Calculated properties

monoclinic Al2ZnNi [P21/m], +1% biaxial strain in the (010) plane by GGA-PBE => longest distance from Ni to its first shell of neighbours 2.889 Å, strain normal to the (010) plane -1.182 %
orthorhombic NiPtCoCu [Pmmm], -1.5% biaxial strain in the (100) plane by DFT-LDA => longest distance from Ni to its first shell of neighbours 2.541 Å, strain normal to the (100) plane 1.838 %
orthorhombic NiPtSi2 [Pmn21], -1% uniaxial strain along [100] by GGA-PBEsol => longest distance from Ni to its first shell of neighbours 2.797 Å, mean transverse strain 0.394 %
orthorhombic Sn6Ni3Co3Mg [Cmm2], +0.8% biaxial strain in the (001) plane by GGA-PBEsol => longest distance from Ni to its first shell of neighbours 2.751 Å, strain normal to the (001) plane -0.429 %